MgTi3C in Pm-3m, No. 221
functional: PET-MAD-S 1.6 (machine-learned potential)
volume: 15.3 A^3/atom

Pt2Al in Fm-3m, No. 225
functional: HISS
volume: 15.8 A^3/atom

WN in Cm, No. 8
functional: hybrid DFT (HSE06)
density of states within about 0.2 eV of the Fermi energy: 0.090 states/eV per atom

Bi2STeCl2 in P3m1, No. 156, [0001] axis strained uniaxially by +1%
functional: r2SCAN+D3(BJ)-ATM
volume: 31.0 A^3/atom